DFT results

Within PET-OMAD-S (machine-learned potential), δ′-dititanium nitride (ε_biax = -2% in the (001) plane) is found to have an E(ε) − E(0) of 14.05 meV/atom and an average in-plane stress (tensile positive) of -9.699 GPa.